GeSe in the amorphous state, reaction Ge-Ge + H2S → Ge-SH + H-Ge of one molecule with one Ge-Ge bond, for cleavage of one 2.6 Å bond chosen for its low TS energy, with attack on Ge bound to 2 Se and 1 Ge, the leaving-group Ge joined to 2 Se and 2 Ge at 103°, 110° and 127° to the cleaved bond by r²SCAN+rVV10 (remark: this method missed its lab check on reaction energies; a learned potential made the glass; other bonds change too; includes a lasting rearrangement of the glass) → ΔG_rxn (25 °C, each gas at 1 bar) 1.03 eV, ΔG_rxn (400 °C, each gas at 1 bar) 1.63 eV, ΔG_rxn (900 °C, each gas at 1 bar) 2.38 eV